DFT results

When SnGeTe<sub>2</sub> (P4/mmm) is calculated with LDA, the atomic volume is 27.7 Å^3/atom.